B2GP-PLYP-D3(BJ)//ωB97X-D3(BJ) predicts that the gas-phase ion-pair formation e⁻ + GeF4(thf) → GeF3(thf)⁺ + F⁻ + e⁻ (thf: tetrahydrofuran) (remark: not checked against measurements) has a thermochemical threshold energy at 0 K of 8.47 eV. ωB97M-V//ωB97X-D3(BJ) predicts that the gas-phase dissociative ionization e⁻ + GeMe(OH) → Ge(OH)⁺ + CH3 + 2 e⁻ (remark: not checked against measurements) has a thermochemical threshold energy at 0 K of 9.56 eV. CCSD(T)//ωB97X-D3(BJ) predicts that electron-impact cracking of MoH2F3 gas to MoHF3⁺ + H + 2e⁻ (remark: not checked against measurements) has a thermochemical threshold energy at 0 K of 11.31 eV. r²SCAN-D4//ωB97X-D3(BJ) gives electron-impact cracking of MoO2H gas to Mo(O)H⁺ + O + 2e⁻ (remark: not checked against measurements) a thermochemical threshold energy at 0 K of 14.69 eV. CCSD(T)//ωB97X-D3(BJ) predicts that the GeI3 + Cl⁻ channel of DEA to gaseous GeClI3 (remark: not checked against measurements) has a thermochemical threshold energy at 0 K of -0.01 eV. B2GP-PLYP-D3(BJ)//ωB97X-D3(BJ) predicts that the gas-phase dissociative ionization e⁻ + InMe(OiPr) → InMe⁺ + OiPr + 2 e⁻ (remark: not checked against measurements) has a thermochemical threshold energy at 0 K of 9.28 eV. ωB97M-V//ωB97X-D3(BJ) gives the gas-phase dissociative electron attachment e⁻ + nOctSH → CH3CH2CH2CH2CH2CH2CH2CH2S + H⁻ (parent molecule: 1-octanethiol) (remark: not checked against measurements) a thermochemical threshold energy at 0 K of 2.90 eV. r²SCAN-D4//ωB97X-D3(BJ) predicts that the gas-phase dissociative ionization e⁻ + MnI → Mn⁺ + I + 2 e⁻ (remark: not checked against measurements; includes a large, rough spin-orbit shift) has a thermochemical threshold energy at 0 K of 9.77 eV. B2GP-PLYP-D3(BJ)//ωB97X-D3(BJ) gives the Nb⁺ + I⁻ ion-pair channel in gas-phase electron–NbI collisions (remark: not checked against measurements; an atom's spin-orbit lowering may be too small) a thermochemical threshold energy at 0 K of 7.10 eV. CCSD(T)//ωB97X-D3(BJ) gives the gas-phase dissociative ionization e⁻ + NEt2 → NEt⁺ (rearranged) + C2H5 + 2 e⁻ (parent molecule: diethylaminyl radical) (remark: not checked against measurements) a thermochemical threshold energy at 0 K of 10.07 eV. ωB97M-V//ωB97X-D3(BJ) gives the gas-phase dissociative ionization e⁻ + MoCl2I → MoCl2 + I⁺ + 2 e⁻ (remark: not checked against measurements; includes a large, rough spin-orbit shift) a thermochemical threshold energy at 0 K of 12.82 eV. CCSD(T)//ωB97X-D3(BJ) gives the gas-phase dissociative ionization e⁻ + GaH3(C2H4) → GaH3⁺ (as loosely held pieces) + C2H4 + 2 e⁻ (remark: not checked against measurements) a thermochemical threshold energy at 0 K of 10.61 eV. CCSD(T)//ωB97X-D3(BJ) predicts that the gas-phase electron-impact dissociative ionization HCNH + e⁻ → H⁺ + HNC + 2e⁻ (parent molecule: iminomethyl radical) (remark: not checked against measurements) has a thermochemical threshold energy at 0 K of 14.94 eV. ωB97M-V//ωB97X-D3(BJ) predicts that the gas-phase dissociative electron attachment e⁻ + Sn(OH)(OiPr) → Sn(OiPr)⁻ + OH (remark: not checked against measurements) has a thermochemical threshold energy at 0 K of 3.16 eV. PBE0-D3(BJ)//ωB97X-D3(BJ) gives the gas-phase dipolar dissociation e⁻ + Pt(C2H4)(CO)3 → Pt(C2H4)(CO)2⁻ + CO⁺ + e⁻ (remark: not checked against measurements) a thermochemical threshold energy at 0 K of 13.75 eV. PBE0-D3(BJ)//ωB97X-D3(BJ) gives the capture of a free electron by vapor-phase WF3(NH2) with dissociation to WF3⁻ + NH2 (remark: not checked against measurements) a thermochemical threshold energy at 0 K of 2.46 eV.